Calculated properties

Calculations on the Sc-Fe-Al-Sn compound Sc$_{2}$FeAl$_{4}$Sn$_{2}$ in I4/mmm with AM05 yield a heat of formation of -0.5 eV/atom. Calculations on MnCu$_{3}$Te$_{4}$ (manganese copper telluride) in P-43m with r²SCAN (remark: doubtful) yield a heat of formation of -0.2 eV/atom. With r²SCAN, we obtain for Li$_{2}$In$_{2}$SiS$_{6}$ in Cc a heat of formation of -1.1 eV/atom. Calculations on Ga$_{4}$As$_{3}$F$_{3}$ in Cm with r²SCAN yield a heat of formation of -1.3 eV/atom.